First-principles data

Sb_S point defect in suspended monolayer 1T-ZrS2 was studied in rev-vdW-DF2 (remark: not checked against measurements), where its formation energy when neutral (from solid Sb and α-S) equals 3.15 eV.